First-principles data

Compound; Symmetry; Theory; Formation energy [eV per atom]
Al1 Ga1 In2 N4; I-4, no. 82; r2SCAN; -0.59
Mn1 O14 Rb3 Rh2 Sn4; P-1, no. 2; r2SCAN; -1.70
B4 Mg2 Na2 Tb3; P-3m1, no. 164; r2SCAN+rVV10; -0.32
Bi6 Cd1 O20 P4; P-1, no. 2; r2SCAN; -1.94
MoAs23Te24Se23Br; P1; r2SCAN+rVV10; -0.04
H2 Hf9 N10; P-3m1, no. 164; r2SCAN; -1.70
Ba6Cm2Mo3O18; P-1, no. 2; r2SCAN+U; -2.88
Fe1 Zr3; I-42m, no. 121; PBEsol; -0.11